Simulation summary

adsorbate-free cubic-phase TaN(100) with structural distortion, surface Ta atom (bonded to 5 N and H, and to C of the adsorbate; 0.7 Å below the adsorbate-free surface's top heavy atom) beside intact adsorbed SiMe3(NHSiMe3), at a coverage of 0.65/nm² | r²SCAN+rVV10 (remark: the thin slab distorts; the surface is metastable, as it has a lower form; at best metastable, as a reacted form is lower) | shortest bond length Ta-N: 2.16 Å | longest bond length Ta-N: 2.31 Å | bond length Ta-H: 2.30 Å | bond length Ta-C (to the adsorbate): 2.68 Å